Calculated properties

SrPd2Au4 intermetallic [#139], (100)-oriented surface, 3.5 Å slab | HISS | theoretical VBM–CBM gap 0.0 eV
Pb2ZnO2Cl2 [#12], sheet, 2-layer | HSE06 | theoretical VBM–CBM gap 3.8 eV